1. beta1-K2ThF6, electron carriers: HSE06 + spin-orbit coupling highest power factor over relaxation time (300 K) 3.6 ×10¹⁰ W/(m K² s), highest power factor over relaxation time (600 K) 6.8 ×10¹⁰ W/(m K² s), highest power factor over relaxation time (900 K) 7.4 ×10¹⁰ W/(m K² s)
2. Sr2Fe2OS2F2 (No. 139), absolute temperature 300 K: r²SCAN median speed (heat carriers along the best direction) 2.0 km/s, median lifetime (heat carriers along the best direction) 2.7 ps